DFT-r2SCAN gives intermetallic Nb3MoIr4 in Pmmm a volume of 15.6 Å³ per atom.
DFT-r2SCAN gives intermetallic BaSrAu in Pbca a volume of 40.6 Å³ per atom.
r2SCAN+rVV10 gives CsMnCmSe3 in Cmcm a volume of 31.1 Å³ per atom.
DFT-r2SCAN predicts that VFeNiGa in I-4m2 has a volume of 12.0 Å³ per atom.
r2SCAN+rVV10 predicts that K2MnSe3 (potassium manganese selenide) in C2/c has a volume of 28.2 Å³ per atom.
r2SCAN+rVV10 gives AgMg2SnSe4 in I-42m a volume of 27.8 Å³ per atom.
DFT-r2SCAN predicts that Y2Ir3Ga in P63/mmc has a volume of 17.8 Å³ per atom.
DFT-r2SCAN predicts that intermetallic Fe4Pt5Ga in P4/mmm has a volume of 14.1 Å³ per atom.
DFT-r2SCAN gives CaCdSn in P-62m a volume of 26.5 Å³ per atom.
DFT-r2SCAN predicts that Sc2Zr3Si4 (scandium zirconium silicide) in P2_1/c has a volume of 19.0 Å³ per atom.
DFT-r2SCAN predicts that NbFeCoIr in Pmmm has a volume of 13.5 Å³ per atom.
DFT-r2SCAN gives Li2SrYF8 (lithium strontium yttrium fluoride) in I-4 a volume of 12.9 Å³ per atom.
DFT-r2SCAN gives ZrMnSb2 (zirconium manganese antimonide) in C2/m a volume of 23.7 Å³ per atom.
DFT-r2SCAN gives Ca3AuGa3Ge2 (calcium gold gallium germanide) in P-62m a volume of 20.7 Å³ per atom.
r2SCAN+rVV10 gives Tl2AgCaBr5 in Cmc21 a volume of 30.8 Å³ per atom.
DFT-r2SCAN predicts that NaMgIrH4 (sodium magnesium iridium hydride) in P2_1/m has a volume of 11.1 Å³ per atom.